DFT results

Crystal & Case & Theory & Remark & Result \\
\hline
fluorinated monoclinic HfO2(-111), with 18.3 F per nm² & surface O atom (bonded to 3 Hf; 1.8 Å below the surface's top heavy atom; one of 3 alike) & HSE06 ΔSCF on r²SCAN+rVV10 geometries & its lab check passed, but had no case like this; the surface is metastable, as it has a lower form & O 1s binding energy (referenced to the vacuum level, calibrated to one measured line) 538.52 eV; O 1s binding energy shift relative to the substrate peak 0.57 eV \\
β-Si3N4(0001) with 6.0 OH and 6.0 NH per nm² & recoil ejection of NH from the surface, kick along the outward normal to the group NH as a whole, which has 2 N-Si bonds to the surface and whose N lies 1.35 Å below the highest atom, 1.50 nm² cell at 0 K & r²SCAN+rVV10 on r²SCAN geometries & not checked against measurements & rigid separation energy of neutral NH from the surface (no atoms relaxed) 7.68 eV \\
polar orthorhombic (Pca21) ZrO2 with Y on 18.8% of the cation sites and compensating vacancies on 4.69% of the O sites & stress-free, one quasi-random Zr26Y6O61 cell, single domain, axis 1 the long one and 3 along the polarization as counted from fluorite & GGA-PBEsol & not checked against measurements; the polar phase is strongly distorted; a more distorted form of the stress-free polar phase is lower & 33 component of the piezoelectric strain tensor d -0.6 pm/V; 31 component of the piezoelectric strain tensor d 5.0 pm/V; 32 component of the piezoelectric strain tensor d -1.6 pm/V; 15 component of the piezoelectric strain tensor d 5.3 pm/V; 24 component of the piezoelectric strain tensor d 15.2 pm/V; effective thin-film piezoelectric constant d33,f, clamped in plane, along c 0.07 pm/V \\
zinc oxide (ZnO) & vacancy-assisted diffusion of substitutional In on Zn sites, path: the lowest for long-range travel within one plane, charge -1 & HSE06 & not checked against measurements & activation energy for migration 1.22 eV \\
zinc-blende boron phosphide & As substituting for B (AsB), electrically neutral & HSE06 (partly with r²SCAN force constants) + T-matrix and Boltzmann transport & the same calculation in r2SCAN missed its lab check; rough, as it's largely extrapolated to long waves; rough, as its electronic state depends on the k-points; the force constants are rough & lattice thermal conductivity at 300 K for a defect concentration of 1 × 10²¹ cm⁻³ 44.0 W/(m·K) \\
the reaction CH3CH2C* → CH3CHC* + H* on Al-terminated Al3Ti(110) & - & optB88-vdW//rev-vdW-DF2 & not checked against measurements & energy of reaction with all species adsorbed separately 0.29 eV \\
amorphous indium gallium zinc oxide with an atomic ratio of In:Ga:Zn = 2:1:1 & O atom (bonded to 1 Ga and 2 Zn; 2.59 Å from the defect) at an O vacancy (charge 0; the missing O was bonded to 1 In, 1 Ga and 2 Zn; nearest metals In at 1.5 Å, Ga at 1.8 Å, Zn at 1.8 Å, Zn at 2.8 Å and Ga at 3.7 Å) & r²SCAN & such values missed their lab check; a learned potential made the glass & oxygen-17 quadrupolar coupling C_Q 4.61 MHz; asymmetry η$_Q$ of the quadrupole coupling tensor 0.07 \\
Si–O bond cleavage in the silicon oxynitride cluster model Si(NHSiH$_3$)(OSiH$_3$)(OH)-OSiH$_3$ by H$_3$PO$_4$ in aqueous solution & microsolvated by 3 extra waters, 1 mol/L etchant, associative route & LC-ωPBE-D3(BJ)/SMD//B3LYP-D4 & this method missed its lab check; no saddle was found, so a constrained structure stands in for it & Gibbs energy of activation Δ‡G for TS1 measured from the isolated reactants (formation of the Si-O bond, 25 °C) 51.6 kJ/mol \\
lanthanum-doped wurtzite AlN (16.7% of cation sites) & biaxially strained (-2%) (0001) film, single Al$_{40}$La$_8$N$_{48}$ SQS, coherent polarization reversal through the layered hexagonal phase & r²SCAN & not checked against measurements & ferroelectric switching barrier 469.5 meV per formula unit; energy of the switched state relative to the initial state, with the dopant sites unchanged 11.1 meV per formula unit; P$_s$ along c (ΔP/2) 130.7 μC/cm² \\
ruthenium (Ru) & substitutional vanadium next to a lattice vacancy, ground-state configuration along the migration path & r²SCAN & a rival form or path lies close; the same calculation in PBEsol missed its lab check & defect relaxation volume -4.4 Å³ \\
gas-phase ion-pair formation e⁻ + SnMe3(SMe) → SnMe3⁺ + SMe⁻ + e⁻ & - & r²SCAN-D4//ωB97X-D3(BJ) & not checked against measurements & thermodynamic threshold (T = 0 K) 7.64 eV \\
the aqueous cleavage of the Si-O bond of Si(CH3)(OH)2-OSi(OH)3 (a cluster model of a low-k organosilicate) by F⁻ & 3 further explicit waters, etchant at 1 mol/L, associative path & PBE0-D3(BJ)/SMD//B3LYP-D4 & this method missed its lab check & activation free energy at 25 °C (largest rise from the reactants or any earlier minimum) 67.9 kJ/mol; per-bond log10 TST rate (rate in s⁻¹) for 1 M etchant at T = 25 °C 0.9 \\